r²SCAN with spin–orbit coupling predicts that Ga₆SnTe₁₀ [#5] has a valence spin splitting of 77 meV and a conduction spin splitting of 88 meV. r²SCAN+U+rVV10 gives NaPbCrCl₆ [#163] an energy above hull of 49 meV/atom, a density of 3.61 g/cm³ and a formation energy with spin-orbit coupling of -1.478 eV/atom. r²SCAN+rVV10 predicts that NpOBr₂ [#8] has an electrons per atom (filled shells, Np 6d) of 1.5, a band centre from the valence band top (filled shells, Np 6d) of -3.64 eV, an electrons per atom (filled shells, Np 5f) of 3.8, a band centre from the valence band top (filled shells, Np 5f) of -0.88 eV, an electrons per atom (filled shells, O 2p) of 4.6 and a band centre from the valence band top (filled shells, O 2p) of -3.51 eV. r²SCAN shifted to the HSE06 gap gives Ca₂Y₃Si₃O₁₃ [#176] a refractive index at long wavelengths of 1.90, an electronic permittivity of 3.61, a refractive index at 589 nm of 1.86, a birefringence at long wavelengths of 0.120, a birefringence at 589 nm of 0.108 and an onset of direct absorption at 1 per μm of 1.48 eV. r²SCAN+rVV10 gives KPuTeSe [R3m] a magnetic moment of 1.25 μB per atom. r2SCAN meta-GGA gives Y₃MgZn₂ [#123] a field gradient Vzz (Mg) of -0.01 ×10²¹ V/m², a field gradient Vzz (Zn) of -0.23 ×10²¹ V/m², a field gradient's asymmetry (Zn) of 0.00, a quadrupole coupling size (Zn) of 0.667 MHz and a highest NQR line (Zn) of 0.200 MHz. r2SCAN meta-GGA predicts that Au2PdSn [F-43m] has a mean Bader basin volume (Au) of 19.0 Å³, a mean Bader basin volume (Pd) of 17.0 Å³ and a mean Bader basin volume (Sn) of 17.0 Å³. r²SCAN+rVV10 gives C₁₇H₁₅ClN₂O₅ [#2] a field gradient Vzz (Cl) of 34.1 ×10²¹ V/m², a field gradient's asymmetry (Cl) of 0.15, a quadrupole coupling size (Cl) of 67.4 MHz and a highest NQR line (Cl) of 33.8 MHz. r²SCAN+rVV10 shifted to the HSE06 gap gives Tl₂ZnGeSe₄ [#121] a refractive index at long wavelengths of 2.98, an electronic permittivity of 8.86, a refractive index at 589 nm of 3.57, a birefringence at long wavelengths of 0.158, a birefringence at 589 nm of 0.017 and an onset of direct absorption at 1 per μm of 2.02 eV. r²SCAN+rVV10 gives Tl₂BiGaO₄ [#31] an electron effective mass of 0.62 electron masses. r2SCAN meta-GGA gives NbMoIr₂ [#123] a colour CIELAB (L*) of 81, a colour CIELAB (a*) of -1, a colour CIELAB (b*) of -1 and a colour CIELAB (C*) of 1. r2SCAN meta-GGA predicts that BaCuIn₂Sn [#107] has a shear modulus of 26.2 GPa, a Young's modulus of 66.7 GPa, a Poisson ratio of 0.28, a density of 6.88 g/cm³, a hydrostatic bulk modulus of 49.6 GPa and a universal anisotropy index of 0.62. r2SCAN meta-GGA gives Nb2PtGa [P4/mmm] a nearest neighbours (Nb–Nb) of 2.76 Å and a nearest neighbours (Pt–Ga) of 2.76 Å. r²SCAN+rVV10 predicts that Na₂ZrSb₂Se₆ [#12] has a calculated least direct gap of 1.36 eV and a calculated band gap with spin-orbit coupling of 1.19 eV. r2SCAN meta-GGA predicts that perovskite-type LaRh₃B has a site moments (Rh) of 0.20 μB. HSE06 hybrid DFT gives ThH₂S [#59] a calculated band gap of 2.64 eV.